Simulation summary

At the r²SCAN+rVV10 level, an In atom (in CH3In; bonded to C, and to 3 Mo of the surface) of reacted InMe3 (split into CH3In (on Mo) and 2 × CH3 (on Mo)) on p(2×1)-O/Mo(110) (0.5 ML, threefold hollow) (adsorbed at an areal density of 0.89/nm²) (remark: other products may be lower) shows an In–C bond length of 2.14 Å, a shortest adsorbate–surface In–Mo distance of 2.84 Å, a max. In-Mo bond length (adsorbate-substrate) of 3.06 Å and a height above the topmost non-hydrogen atom of the adsorbate-free surface of 1.3 Å.
According to HSE06 ΔSCF on r²SCAN+rVV10 geometries, a surface Al atom (bonded to 3 O, and to S of the adsorbate; 0.3 Å above the adsorbate-free surface's top heavy atom) beside intact adsorbed EtSH on clean α-Al2O3(0001) slab (adsorbed at an areal density of 0.73/nm²) (remark: its lab check passed, but had no case like this; its calibration, in a metal, may not carry over) has an Al 2p3/2 BE (vs. E_vac of the adsorbate-free surface, one-point calibration to experiment) of 78.37 eV.
According to r²SCAN+rVV10, polar Pca2₁ orthorhombic Hf0.5Zr0.5O2 (film orientation (111), biaxial strain +3%, one Hf16Zr16O64 SQS, switching path: uniform, via tetragonal) (remark: the tetragonal structure is no minimum here, so the path may pass by others) has a mean displacement of the anion sublattice relative to the cation sublattice of 0.487 Å and an effective charge of an anion over its travel of -1.93 e.
According to PBEsol, the band of the symmetric N-H stretch of hydrogen-bonded NH2 bonded to Si (one mode per cell) at the reacting site after the step N-H* + HfCp(NMe2)3 → N-Hf(C5H5)(NMe2)2* + HNMe2 on β-Si3N4(0001) with 6.0 NH2 and 6.0 NH per nm² (1.5 nm² cell) (remark: the product may have lower forms) has a mean length of the bonds involved in the stretch of 1.029 Å.
At the HSE06 + transition-state theory with r²SCAN prefactors level, interstitial H in amorphous In-Ga-Zn-O with an In:Ga:Zn atomic ratio of 10:1:1 (177-atom cell, configuration 2) (remark: a learned potential made the glass; the activation energy is too high, to judge by measurements) shows an Arrhenius activation energy of the defect diffusivity (q = +1, 100–400 °C) of 1.64 eV and a log10 of the Arrhenius prefactor of the diffusivity in cm²/s for charge +1 between 100 and 400 °C of 0.4.
At the rev-vdW-DF2 level, Rh(CH2CHCH2)(CO) adsorbed on Al/Rh-terminated RhAl(110) shows a smallest bond length between Rh of the adsorbate and Al of the surface of 2.40 Å, a d_min(Rh_ads-Rh_surf) of 2.74 Å, a smallest bond length between C of the adsorbate and Rh of the surface of 2.03 Å, a longest intra-adsorbate Rh-C bond length of 2.21 Å, a longest C–C bond in the adsorbed species of 1.42 Å and an intramolecular C–O bond length of the adsorbed species of 1.18 Å.
According to r²SCAN+rVV10//rev-vdW-DF2, the dissociation step H2(a) → 2 H(a) over Ru(10-15) with an adlayer of 5.9 C2H5 per nm² (1.35 nm² surface supercell) (remark: the same calculation in rev-vdW-DF2 missed its lab check on clean surfaces' barriers; the layer rearranges into a lower form than its reference; the barrier may be too high, as the path starts above the reactants' lowest state; counts from the reactant's rearranged layer; the top may be too high, as its layer is in a higher form than the reactant's; the search may have missed a lower arrangement of the layer) has a reverse barrier referenced to the products adsorbed separately of 1.64 eV.
According to LC-ωPBE-D3(BJ)/SMD//B3LYP-D4 with no outer waters, the aqueous conversion of [Ni(C5H7NO4)(H2O)3] (octahedral, triplet, ligand bound by 1 amine N and 2 carboxyl O) to [Ni(C5H7NO4)(H2O)4] (octahedral, triplet, ligand bound by 1 amine N and 1 carboxyl O) (balanced by liquid water; ligand, in any protonation state: L-glutamate) (remark: not checked against measurements) has a standard Gibbs free energy change at 25 °C of 32.3 kJ mol⁻¹.
At the PBEsol on r²SCAN geometries level, one impact of a neutral 25 eV Ar atom on amorphous SiO2 slab bearing 1.4 free OH groups per square nanometer (incident along the normal, on a line that passes 0.34 Å from O 0.6 Å below the top and 1.46 Å from Si 1.2 Å below the top, slab at 0 K, at the moment of the greatest force on the projectile) (remark: not checked against measurements; one trajectory, not a mean; a learned potential made the glass) shows a system potential energy measured from that of the unperturbed target and the free projectile of 8.46 eV.
At the r²SCAN level, HfOsSi (P-62m) (r2SCAN structure) shows a product of bulk resistivity and electron mean free path for current along a, with constant mean free path of 33.8 ×10⁻¹⁶ Ω m², a ρ₀λ product along c (constant mean free path approximation) of 6.88 ×10⁻¹⁶ Ω m² and a resistivity × mean free path (constant MFP, based on direction-averaged conductivity) of 14.7 ×10⁻¹⁶ Ω m².
At the r²SCAN + Boltzmann transport with a constant relaxation time level, orthorhombic NbRuB (Pmma) (relaxed using the r2SCAN functional, b the shortest axis and a the longest) (remark: this method missed its lab check on Hall coefficients for a constant mean free path; a component's sign depends on the scattering that is assumed; so anisotropic that a polycrystal's value can lie far from the mean) shows an ordinary low-field Hall coefficient R_H for B ∥ a at 295 K (negative for electrons) of 1.36 ×10⁻¹⁰ m³/C, an ordinary R_H at 295 K (H ∥ b, low-field limit, negative if electron-like) of -9.85 ×10⁻¹⁰ m³/C, a low-field ordinary Hall coeff. (295 K, B ∥ c, n-type negative) of -2.32 ×10⁻¹⁰ m³/C and an orientation-averaged normal Hall coefficient at 295 K (low field, negative for n-type conduction) of -3.60 ×10⁻¹⁰ m³/C.
At the r²SCAN+rVV10 level, the reaction Cu* + 2 HCl(g) + 2 pyridine(g) → CuCl2(py)2(g) + H2(g) (py = pyridine) at the added Cu atom (originally bonded to 3 Cu) on Cu(111) with one atom added on the surface (surface unit cell of 1.37 nm²) (remark: not checked against measurements) shows an overall reaction energy, normalised to the number of atoms removed of -1.85 eV.
At the LDA level, perovskite SrTiO3 with 1 N_O and 1 F_O substitutions in 4 formula units (most stable configuration found, stress-free, Pm symmetry, pseudocubic setting (a ≤ b ≤ c)) (remark: the same calculation in r2SCAN+rVV10 missed its lab check; functionals give different space groups; the cell is polar, so this may be a frozen ferroelectric's response; omits the quantum motion that keeps real SrTiO3 non-polar) shows an a-axis soft-mode frequency of 135 cm^-1, an ω_soft (E ∥ b) of 164 cm^-1, a frequency of the c-polarised soft phonon of 93 cm^-1, a soft-mode share of the a-axis lattice permittivity of 0.59, a fraction of the b-axis ionic permittivity due to the soft mode of 0.80 and a soft-mode fraction of the ionic dielectric tensor component ε_ion,cc of 0.17.
At the scalar-relativistic Hartree-Fock level, a two-atom system of uncharged He and Zn in free space (lowest-energy state found, with respect to the isolated atoms) (remark: not checked against measurements) shows an interatomic potential at 0.6 Å of 79.94 eV, an interatomic potential at 0.7 Å of 49.78 eV, an interatomic potential at 0.8 Å of 31.43 eV, an interatomic potential at 0.9 Å of 20.07 eV, an interatomic potential at 1 Å of 13.11 eV and an interatomic potential at 1.1 Å of 8.838 eV.
At the HSE06 (partly with r²SCAN force constants) + T-matrix and Boltzmann transport level, a Se substitutional on P in zinc blende InP (F-43m) (q = +1, no scattering by free electrons or holes) (remark: the same calculation in r2SCAN missed its lab check on dopants that give free carriers; the defect's scattering is probably a little low) shows a defect density required to reduce the lattice thermal conductivity by 10% at 300 K of 6.7e+18 cm⁻³ and a defect density required to reduce the lattice thermal conductivity by 50% at 300 K of 1.2e+20 cm⁻³.
According to ωB97M-V/SMD//B3LYP-D4 with 12 explicit outer waters, the aqueous equilibrium [MoO3(OH)]⁻ + C3H4O4 ⇌ [MoO2(C3H2O4)(OH)(H2O)]⁻ (ligand, in any protonation state: malonate) (remark: not checked against measurements, and ωB97M-V/SMD's mean absolute error on binding constants is 1.8 log units) has a decimal logarithm of the equilibrium constant K at 25 °C of 2.7 and a standard free energy of reaction (ΔG°_r, 25 °C) of -15.2 kJ mol⁻¹.